[DFT-HSE06] ScZrZn2, film, in (010) orientation,, roughly 14 Å in thickness, a {110} face of the cubic parent, outermost scandium substituted with lutetium: vacuum work function = 3.9 eV